First-principles data

HSE06@PBE predicts that the (11-20) surface of Cs2PdC2 (space group P-3m1) (5.7 Å film) has an ionization potential of 2.42 eV.
vdW-DF-cx predicts that the monoclinic GaCsSe3 (010) surface (space group P21/c) (6.4 Å slab) has an ionization potential of 4.11 eV.
PW91 gives the hexagonal Ge3Si (10-10) surface (space group P63mc) (3.5 Å thick hydrogen-passivated film) an ionization potential of 4.97 eV.
PBE+D3(BJ) predicts that an isolated sheet of rhombohedral Bi2MnTe4 (space group R-3m) (N = 2 layers) has an ionization potential of 4.56 eV.